{"compound": "rhombohedral ZnCrF6", "space_group": "R-3, #148", "method": "vdW-DF-cx", "remark": "doubtful: it includes the strain energy of another functional's geometry", "energy of formation [eV/atom]": -2.52}